DFT results

Formula & Symmetry & Case & Theory & Remark & Specific surface energy [J/m2] \\
\hline
(2$\bar{1}$$\bar{1}$2)-oriented HfN$_{6}$Sc$_{6}$Zr$_{2}$ surface & P$\bar{3}$1m & - & r2SCAN+rVV10 & - & 1.66 \\
(10$\bar{1}$0)-oriented AsBO$_{5}$Sr surface & P3$_{1}$ & - & r2SCAN meta-GGA & - & 0.63 \\
(0 0 1)-oriented Ca$_{6}$HfO$_{32}$Sc$_{15}$Th$_{2}$ surface & Pm & - & r2SCAN meta-GGA & - & 1.04 \\
(1 1 0)-oriented Pt$_{2}$Re surface & Immm & - & r2SCAN meta-GGA & - & 1.92 \\
(1 1 0)-oriented Al$_{4}$C$_{4}$Ge surface & Pnnm & - & r2SCAN meta-GGA & may be polar & 2.24 \\
(1 1 2)-oriented Ba$_{4}$Cu$_{5}$Nd$_{2}$O$_{14}$Ta surface & P4/mmm & - & r2SCAN meta-GGA & - & 1.35 \\
(0 1 1)-oriented Be$_{11}$PtSe$_{12}$ surface & Pmna & - & r2SCAN meta-GGA & perhaps lowered by a distortion & 0.30 \\
Zr3Ru2OsB3 & Amm2 & (111) surface & r2SCAN meta-GGA & - & 3.05 \\
(0 0 1)-oriented AgAsCaO$_{4}$ surface & Pnma & - & r2SCAN meta-GGA & - & 0.63 \\
Zn24Cr7UN32 & Cm, #8 & (0 1 1) facet, spin-unpolarized & r2SCAN meta-GGA & - & 1.02 \\
(0001)-oriented B$_{3}$CsTe$_{6}$Zr$_{6}$ surface & P$\bar{3}$1m & - & r2SCAN+rVV10 & - & 0.26 \\
RbTl3Cl2F2 & R-3m & (11-23) surface & r2SCAN+rVV10 & perhaps lowered by a distortion & 0.29 \\
(20$\bar{2}$5)-oriented CoFe$_{3}$Zr$_{2}$ surface & R$\bar{3}$m & - & r2SCAN meta-GGA & - & 2.43 \\
(2 1 1)-oriented In$_{3}$O$_{8}$P$_{2}$ surface & I$\bar{4}$3d & - & r2SCAN meta-GGA & may be polar & 1.02 \\
(1 1 1)-oriented Ba$_{3}$O$_{4}$Zn surface & Cmm2 & - & r2SCAN meta-GGA & perhaps lowered by a distortion & 0.60 \\
(0 0 1)-oriented GeTi$_{3}$ surface & I4/mmm & - & r2SCAN meta-GGA & - & 1.71 \\